Simulation summary

* initially bare Pt(111), after adsorbing 5.0 H per nm², 0.80 nm² cell: r²SCAN+rVV10 (remark: from a provisional projection; r2SCAN+rVV10's magnetism here may be an artefact) ⟨ICOHP⟩ of intact Pt–Pt back bonds, before modification, surface Pt sites taking up 1 added H -1.08 eV, mean ICOHP of remaining platinum–platinum back bonds after the modification at surface Pt attached to 1 added H -0.99 eV